At the r2SCAN level, YMnGe (yttrium manganese germanide) (space group P4/nmm) shows a nearest-neighbour bond length d(Mn–Ge) of 2.62 Å and a nearest-neighbour bond length d(Y–Ge) of 3.01 Å.
According to r2SCAN, Y2CoAu intermetallic (space group P4/mmm) has a nearest-neighbour bond length d(Y–Co) of 2.97 Å and a nearest-neighbour bond length d(Y–Au) of 3.09 Å.
At the r2SCAN level, RbPbNpO6 (rubidium lead neptunium oxide) (space group Imma) shows a nearest-neighbour bond length d(Np–O) of 1.96 Å, a nearest-neighbour bond length d(Pb–O) of 2.07 Å and a nearest-neighbour bond length d(Rb–O) of 2.91 Å.
At the r²SCAN+rVV10 level, elpasolite Cs2NaTbCl6 shows a nearest-neighbour bond length d(Tb–Cl) of 2.63 Å, a nearest-neighbour bond length d(Na–Cl) of 2.70 Å and a nearest-neighbour bond length d(Cs–Cl) of 3.77 Å.
At the r²SCAN+rVV10 level, ordered Sr3As1.5P0.5 (space group P2_1/c) shows a nearest-neighbour bond length d(Sr–P) of 2.94 Å and a nearest-neighbour bond length d(Sr–As) of 3.00 Å.
At the r2SCAN level, Sr3MgZn2 intermetallic (space group P4/mmm) shows a nearest-neighbour bond length d(Sr–Zn) of 3.34 Å and a nearest-neighbour bond length d(Sr–Mg) of 3.64 Å.
According to r2SCAN, Ca6Ge2O (space group Fm-3m) has a nearest-neighbour bond length d(Ca–O) of 2.35 Å and a nearest-neighbour bond length d(Ca–Ge) of 3.38 Å.
At the r²SCAN+rVV10 level, C4H26B14N4O26 (space group P-1) shows a nearest-neighbour bond length d(H–O) of 0.98 Å, a nearest-neighbour bond length d(H–N) of 1.03 Å, a nearest-neighbour bond length d(C–H) of 1.09 Å and a nearest-neighbour bond length d(B–O) of 1.35 Å.
At the r2SCAN level, Li2PbNpSe4 (space group P2/m) shows a nearest-neighbour bond length d(Np–Se) of 2.79 Å, a nearest-neighbour bond length d(Li–Se) of 2.80 Å and a nearest-neighbour bond length d(Pb–Se) of 3.02 Å.
According to r2SCAN, Y3PtSn3 intermetallic (space group C2/m) has a nearest-neighbour bond length d(Pt–Sn) of 2.66 Å, a shortest Sn–Sn distance of 2.97 Å, a nearest-neighbour bond length d(Y–Sn) of 3.03 Å and a nearest-neighbour bond length d(Y–Pt) of 3.11 Å.
According to r²SCAN+rVV10, Rb2Cu(O2)Cl4 (space group I4/mmm) has a shortest O–O distance of 1.21 Å, a nearest-neighbour bond length d(Cu–Cl) of 2.27 Å and a nearest-neighbour bond length d(Rb–Cl) of 3.37 Å.
At the r²SCAN+rVV10 level, C6H15N3O10P2 (space group P2_1) shows a nearest-neighbour bond length d(H–O) of 1.00 Å, a nearest-neighbour bond length d(H–N) of 1.02 Å, a nearest-neighbour bond length d(C–H) of 1.08 Å, a nearest-neighbour bond length d(C–O) of 1.24 Å, a shortest C–C distance of 1.36 Å and a nearest-neighbour bond length d(P–O) of 1.50 Å.